| compound | functional | remark | result |
|---|---|---|---|
| As diffusion in bulk fcc Ir | RPBE | the same calculation in r2SCAN missed its lab check | activation energy including any defect formation 2.88 eV |
| intragranular diffusion of Sn in bulk Ru | PBEsol | the same calculation in r2SCAN missed its lab check | activation energy including any defect formation 5.06 eV |
| grain-boundary diffusion of W in the Σ9 (114)[1-10] symmetric tilt boundary of bcc Mo | RPBE | the same calculation in r2SCAN missed its lab check | activation energy including any defect formation (along [1-10]) 2.47 eV; activation energy including any defect formation (along [22-1]) 2.57 eV; activation energy in the easiest direction minus the bulk's -1.74 eV; activation energy in the easiest direction minus the bulk's, plus the segregation energy -1.74 eV |
| Ta diffusion in bulk Rh | r2SCAN | this method missed its lab check | activation energy including any defect formation 3.71 eV |
| Ga diffusion along the Σ5 (210)[001] symmetric tilt grain boundary in fcc Cu | r2SCAN | this method missed its lab check | activation energy including any defect formation (along [001]) 0.84 eV; activation energy including any defect formation (along [1-20]) 0.86 eV |